DFT results

Crystal & Space group & System & Method & Energy relative to the unstrained cell [meV/atom] & Mean in-plane stress, positive in tension [GPa] \\
\hline
Cs4RhCuC4 & P-3m1 & +4.5% biaxial strain in the (11-20) plane, other dimensions held & vdW-DF & 41.30 & 4.254 \\